Calculated properties

InAgSeTe (No. 160)
functional: r2SCAN
ΔH<sub>f</sub>: -0.4 eV atom⁻¹

Mg<sub>5</sub>S<sub>4</sub>Se (No. 160)
functional: PBEsol
ΔH<sub>f</sub>: -1.4 eV atom⁻¹

Ba2ZrMnO6 (Fm-3m)
functional: SCAN
remark: not the ground state; doubtful: it includes the strain energy of another functional's geometry
ΔH<sub>f</sub>: -3.2 eV atom⁻¹

ZnNaSb (No. 187)
functional: r2SCAN
ΔH<sub>f</sub>: -0.4 eV atom⁻¹

Y3Sc2InN6 (C2/m)
functional: r2SCAN+SOC
remark: doubtful: it includes the strain energy of another functional's geometry
ΔH<sub>f</sub>: -1.6 eV atom⁻¹

Ga<sub>2</sub>InP<sub>3</sub> (No. 12)
functional: PBEsol
ΔH<sub>f</sub>: -0.2 eV atom⁻¹

InBiSe<sub>2</sub> (No. 160)
functional: SevenNet-l3i5 (machine-learned potential)
ΔH<sub>f</sub>: -0.4 eV atom⁻¹

Co<sub>2</sub>La<sub>2</sub>GeSi (No. 99)
functional: HSE06
remark: doubtful: it relaxed to a cell whose proportions differ from the given one's by over 8%
ΔH<sub>f</sub>: -0.7 eV atom⁻¹

CuNa<sub>5</sub>Sb<sub>2</sub> (No. 166)
functional: PBEsol
ΔH<sub>f</sub>: -0.3 eV atom⁻¹

Ag<sub>4</sub>ScY (No. 65)
functional: SCAN
ΔH<sub>f</sub>: -0.4 eV atom⁻¹

W2Ru3Ag3 (Amm2)
functional: HSE06
ΔH<sub>f</sub>: 0.5 eV atom⁻¹

Pt<sub>6</sub>Ge<sub>2</sub>S (No. 189)
functional: MACE-MPA-0 (machine-learned potential)
remark: doubtful: it relaxed to a cell whose proportions differ from the given one's by over 8%
ΔH<sub>f</sub>: -0.1 eV atom⁻¹

ZnBe<sub>2</sub>As<sub>2</sub> (No. 156)
functional: LDA
remark: doubtful: it includes the strain energy of another functional's geometry
ΔH<sub>f</sub>: 0.0 eV atom⁻¹

Al<sub>4</sub>Co<sub>4</sub>Si<sub>3</sub>Ge (No. 107)
functional: PBEsol
ΔH<sub>f</sub>: -0.5 eV atom⁻¹

Pt<sub>2</sub>NaSe<sub>3</sub> (No. 166)
functional: PET-OMAD-S (machine-learned potential)
ΔH<sub>f</sub>: -0.6 eV atom⁻¹

Pt<sub>2</sub>CaSiGe (No. 107)
functional: vdW-DF-cx
ΔH<sub>f</sub>: -0.8 eV atom⁻¹

Si<sub>3</sub>P<sub>4</sub> (No. 176)
functional: HSE06
ΔH<sub>f</sub>: 0.1 eV atom⁻¹

BeCdZn2Te4 (R3m)
functional: MACE-MPA-0 (machine-learned potential)
ΔH<sub>f</sub>: -0.4 eV atom⁻¹

K2SrCdNiS4 (Cm)
functional: PBEsol
ΔH<sub>f</sub>: -1.0 eV atom⁻¹

PtPd<sub>5</sub> (No. 123)
functional: PET-OMAD-S (machine-learned potential)
ΔH<sub>f</sub>: 0.0 eV atom⁻¹

GaIn<sub>2</sub>Zr<sub>3</sub> (No. 123)
functional: PBEsol
ΔH<sub>f</sub>: -0.5 eV atom⁻¹

SnCu<sub>4</sub>Mg (No. 216)
functional: RPA@r2SCAN
ΔH<sub>f</sub>: -0.2 eV atom⁻¹

WTaCN (No. 187)
functional: PBEsol
ΔH<sub>f</sub>: -0.6 eV atom⁻¹

Ba2SnF8 (C2/m)
functional: MS1
ΔH<sub>f</sub>: -3.3 eV atom⁻¹